gaseous BiO⁻, triplet, anion of: bismuth monoxide; ωB97M-V//ωB97X-D3(BJ) (remark: the singlet is spin-contaminated, so the true gap is probably about twice this); singlet–triplet electronic energy gap (ES − ET): 0.20 eV
P42/nmc-phase HfO2 whose cation sites are 6.25% Yb and whose O sites are 1.56% vacant, the vacancies compensating the dopant, fully relaxed, single Hf30Yb2O63 SQS; HSE06 on r2SCAN+rVV10 geometries (remark: not checked against measurements; 4f levels left out); highest occupied level relative to that of the polar Pca2_1 phase, aligned at the anions: -0.09 eV; conduction-band offset relative to the polar Pca21 phase (anion-aligned): 1 eV
CoSi2(110), Co/Si-terminated: C2H6* → 2 CH3*; harmonic transition-state theory on rev-vdW-DF2 (remark: this method missed its lab check on barriers); log10(kf/s⁻¹) at 200 °C: -14.1; log10(kf/s⁻¹) at 300 °C: -9.7; log10(kf/s⁻¹) at 400 °C: -6.6; log10 of the reverse rate constant in s⁻¹ at 300 °C, per site at unit coverages: -9.8; log10 of the probability of reaction per surface impingement from the gas at 300 °C: -21.7
gaseous Zn2(C6H14NO)2(Et)2 in the saturated vapor over solid Zn2(C6H14NO)2(Et)2 (C6H14NO has SMILES CC([O-])CCN(C)C), molecular crystal, space group P-1, Z = 2 in the primitive cell; PBE0-D4//rev-vdW-DF2 (remark: the same calculation in rev-vdW-DF2 missed its lab check on differences between like compounds; melting and decomposition are ignored; this method overstates metal-organics' vapor pressures, on average over tenfold; the volume may be wrong, to judge by measurements); molar fraction at a saturation vapour pressure of 1 Torr: 1
bare (110) face of molybdenum, Mo(CO)6 adsorbed on a full inhibitor layer of 1,2,4-triazole (bound by triazole → C2H3N3*; 2.6 per nm²), cell footprint 1.54 nm²; r2SCAN+rVV10 (remark: not checked against measurements); ΔE_ads for the molecularly adsorbed state (negative = stable): -0.63 eV
gas-phase dissociation Hf(NMe2)2 → Hf(NMe2) + NMe2; r2SCAN-D4//ωB97X-D3(BJ) (remark: not checked against measurements); bond dissociation energy D_0: 3.69 eV
HCHO adsorbed on bare C54-TiSi2(001), coverage 0.64 per nm², intact; RPBE (remark: the thin slab distorts; the surface is metastable, as it has a lower form); min. d(O–Ti), adsorbate O to surface Ti: 2.23 angstrom
reaction Ru(EtCp)* + O* → Ru* + cyclo[C(CH2CH3)(O)CHCHCHCH]* on Ru(10-15); harmonic transition-state theory on RPBE//rev-vdW-DF2 (remark: the saddle is only one stage's, and another may be higher; the barrier may be far too high, as the path may not begin at the reactant's lowest pose; DFT didn't follow the whole path); 200 °C forward rate constant per site at unit coverages, log10(k/s⁻¹): -13.4; 300 °C forward rate constant per site at unit coverages, log10(k/s⁻¹): -8.8; 400 °C forward rate constant per site at unit coverages, log10(k/s⁻¹): -5.6; log10 of the reverse rate constant in s⁻¹ at 300 °C, per site at unit coverages: 8.9
CO adsorbed on Rh(111) precovered with 7.9 O per nm², 1.01 nm² cell; rev-vdW-DF2 (remark: this method missed its lab check on clean surfaces; the layer rearranges into a higher form than its reference, and a lower one may exist; the search may have missed a lower arrangement of the layer); ΔE_ads (negative for stable adsorption): -1.38 eV; change in adsorption energy relative to the clean surface (positive = weaker binding): 0.72 eV
indium-doped wurtzite GaN (33.3% of cation sites), (0001) film, εxx = εyy = +1%, single SQS cell (Ga32In16N48); r2SCAN+rVV10 (remark: this method missed its lab check); high-frequency relative permittivity ε∞ perpendicular to c: 6.25; extraordinary component of the high-frequency dielectric tensor, E ∥ c: 6.37
TiF2(NH2) → TiF2 + NH2 (gas phase); B2GP-PLYP-D3(BJ)//ωB97X-D3(BJ) (remark: not checked against measurements); bond dissociation energy D_0: 4.08 eV
InMe3 adsorbed on bare bixbyite Y2O3(111), coverage 0.52 per nm², intact; ωB97M-V//r2SCAN+rVV10 (remark: not checked against measurements); binding energy to the surface (negative if bound): -2.14 eV
cubic In2O3, Ru_In defect, charge +2, spin 3/2, on the In site with 6 O at a mean 2.18 Å, about S6 symmetry, nucleus: In with 6 O at 2.10 to 2.33 Å, 3.36 Å from the atom with the most spin, mean of 6 alike; HSE06 (remark: the isotropic part lacks core polarization); principal ¹¹⁵In hyperfine coupling constant of smallest magnitude: 25.1 MHz; principal ¹¹⁵In hyperfine coupling constant of intermediate magnitude: 25.9 MHz; largest-magnitude principal component of the indium-115 hyperfine interaction: 33.3 MHz
gas-phase dissociative electron attachment e⁻ + TaCl4(OEt) → TaCl4⁻ + OEt; r2SCAN-D4//ωB97X-D3(BJ) (remark: not checked against measurements; a ground state's spin is unsure; a structure keeps a stray imaginary mode); thermochemical onset at 0 K: 2.33 eV
amorphous multicomponent oxide with In, Ga and Zn cations in a mole ratio of 1:1:2, Ga atom (bonded to 4 O at 1.82 to 1.87 Å) (the lower in coupling of 2 such), pristine, quenched model 6; r2SCAN with semicore states (remark: such values missed their lab check; a learned potential made the glass); ⁷¹Ga C_Q: -6.5 MHz
scandium-doped wurtzite AlN (33.3% of cation sites), (0001) film, 0% epitaxial strain, one Al32Sc16N48 SQS supercell, single-domain state; r2SCAN (remark: not checked against measurements); piezoelectric charge constant d33,f of a clamped film, perpendicular to the film plane: 11.35 pm/V